r²SCAN+rVV10 gives Sn4Sb2TeSe (Fmm2) a resistivity times mean free path along worst axis of 22.3 ×10⁻¹⁶ Ω m². DFT (r2SCAN) predicts that MgYB4 (Pbam) has a resistivity times mean free path along worst axis of 46.7 ×10⁻¹⁶ Ω m². DFT (r2SCAN) gives Ca2RhIr3Sn4 (P-4m2) a resistivity times mean free path along worst axis of 53.0 ×10⁻¹⁶ Ω m². DFT (r2SCAN) gives Pt3Zn5 (Cmmm) a resistivity times mean free path along worst axis of 19.0 ×10⁻¹⁶ Ω m². r²SCAN+rVV10 predicts that HgK6O2 (P-31m) has a resistivity times mean free path along worst axis of 100 ×10⁻¹⁶ Ω m². DFT (r2SCAN) predicts that AlGa2La8 (C2/m) has a resistivity times mean free path along worst axis of 44.5 ×10⁻¹⁶ Ω m². DFT (r2SCAN) predicts that Zn2Pd4MgLa (R-3m) has a resistivity times mean free path along worst axis of 15.8 ×10⁻¹⁶ Ω m². DFT (r2SCAN) gives InV5 (Cmmm) a resistivity times mean free path along worst axis of 33.6 ×10⁻¹⁶ Ω m². DFT (r2SCAN) predicts that Rh6MgGe4 (P-6m2) has a resistivity times mean free path along worst axis of 24.2 ×10⁻¹⁶ Ω m². DFT (r2SCAN) gives Zn2RhSr (Cmcm) a resistivity times mean free path along worst axis of 33.6 ×10⁻¹⁶ Ω m². DFT (r2SCAN) predicts that Nb4GeC2As (P-6m2) has a resistivity times mean free path along worst axis of 17.8 ×10⁻¹⁶ Ω m². DFT (r2SCAN) predicts that Au5RuLa6 (Immm) has a resistivity times mean free path along worst axis of 19.0 ×10⁻¹⁶ Ω m².